DFT results

DFT-HSE06 predicts that In2SrAs2 (space group P63/mmc) has a computed smallest direct gap of 0.167 eV.

SevenNet-0+D3(BJ) (machine-learned potential) predicts that Al2CO (space group P-6m2) (at 3 GPa) (remark: without LO-TO splitting) has a highest zone-center phonon of 763 cm-1.

DFT-PBE predicts that NiAs-type MoN (space group P63/mmc) (at 2.5 GPa) has a lowest optical phonon at the zone centre (negative if imaginary) of 151.5 cm⁻¹.

PET-OMat-S (machine-learned potential) predicts that Cs4HfPbCl12 (space group R-3m) has an elastic constant C44 of 3.82 GPa.

PET-OMat-S (machine-learned potential) predicts that Hf2ZrNbO8 (space group Amm2) (+3% shear strain between [001] and [010]) has an energy relative to the unstrained cell of 0.795 meV/atom and a shear stress of 0.656 GPa.

DFT-PBE gives Pt3Sn (space group Pm-3m) (with the lattice vectors of VPt3) a lowest optical phonon at the zone centre (negative if imaginary) of 119.9 cm⁻¹.

MACE-MPA-0 (machine-learned potential) gives Ta3NbC4 (space group P-6m2) a formation energy of -0.46 eV/atom.

DFT-PBE gives Si2CGe (space group R3m) (+3% isotropic strain within the (0001) plane) a volume of 17.0 Å³/atom.